| Formula | Symmetry | Case | Functional | Result |
|---|---|---|---|---|
| Pd2SnS6 | C2/m | - | HSE06+D3(BJ) | theoretical direct gap Eg,dir 1.468 eV |
| CO2-III | Cmce, orthorhombic | - | r2SCAN+D3(BJ) | theoretical direct gap Eg,dir 7.819 eV |
| K2TlPO4 | Imm2, orthorhombic | -0.75% biaxial strain in the (001) plane | DD-RSH-CAM | theoretical direct gap Eg,dir 6.720 eV |
| PbNb6O16 | Amm2, orthorhombic | - | LDA | theoretical direct gap Eg,dir 2.311 eV |
| HfGeO4 | C2/m, monoclinic | on the lattice of TiGeO4 | HSE06 | theoretical direct gap Eg,dir 5.973 eV; median photon energy of the optical transitions 12.37 eV |
| KLaHf2O6 | Amm2, orthorhombic | at 5 GPa | HSE06@PBE | theoretical direct gap Eg,dir 5.566 eV |
| ordered InP0.875Sb0.125 | P-4m2, tetragonal | - | evGW0@r2SCAN | theoretical direct gap Eg,dir 0.954 eV |
| Rn | Fm-3m | started as R-3m | HSE06+D3 | theoretical direct gap Eg,dir 6.067 eV; arithmetic mean of the Voigt and Reuss shear moduli 0.94 GPa; Young's modulus E in the Hill approximation 2.39 GPa; elastic modulus C11 2.42 GPa; elastic modulus C12 1.37 GPa; elastic modulus C44 1.40 GPa |
| CaCu2Se2 | P-3m1, trigonal | on the lattice of CaCu2S2 | LDA+U | theoretical direct gap Eg,dir 1.366 eV |
| Sr2TaNbN2O4 | P4cc, tetragonal | at 7.5 GPa | HSE06 | theoretical direct gap Eg,dir 2.562 eV |
| LaBiAl2O6 | P-3m1, trigonal | - | GW (G0W0@r2SCAN) | theoretical direct gap Eg,dir 3.962 eV; median photon energy of the optical transitions 9.308 eV |
| C14H12O8S4 | P-1, triclinic | - | HSE06+D3 | theoretical direct gap Eg,dir 1.740 eV |